formula	symmetry	case	functional	calculated band-gap energy [eV]
Zn₃STe₂	P3m1	-	GAM	0.43
AlGa₃PAs₃	Pmm2	-	evGW0@PBEsol	1.83
Pb2SnO4	I4/mmm	on the lattice of Ba2SnO4	HSE	3.10
PtPd₂CoTe₆	R3̄	-	r²SCAN	0.00
V₂TaSi₆	C222	(001) in-plane biaxial strain of +1.5%	GGA-PBEsol	0.00
BiLa₆Se₈	Fm3̄m	-	PBEsol+U+SOC	0.00
Li₂MgSiS₂Se₂	P1	-	HSE	3.85
C₂₀H₁₆Br₂	P1̄	(001) in-plane biaxial strain of -1.6%	rVV10	2.80